GaVO4 (space group F-43m) by PET-OMat-S+D3(BJ) (machine-learned potential) → lowest zone-center optical phonon frequency (negative if imaginary) -53.51 1/cm
ZrSiC2 (space group P3m1) by DFT (r2SCAN) (remark: without LO-TO splitting) → highest optical phonon frequency at Γ 784 1/cm